Calculated properties

We ran PET-OMat-S (machine-learned potential) on SnNiAs₂ (No. 160) and found that its single-crystal elastic constant C44 is 11.54 GPa, its ν (Hill average) is 0.395, its polycrystalline longitudinal sound velocity is 3.838 km/s, its S-wave velocity of the polycrystalline material is 1.599 km/s and its θD from elastic constants is 188.3 K.

When Tl₂Pt₄P₃I₃ (No. 156) is calculated with PET-OMAD-S (machine-learned potential), the single-crystal elastic constant C44 is 21.94 GPa.

We ran PET-OMat-S (machine-learned potential) on Sn₃TiS₄Se₄ (No. 160) and found that its single-crystal elastic constant C44 is 19.80 GPa and its ω_max(Γ) of the simulation cell is 313.1 cm^-1.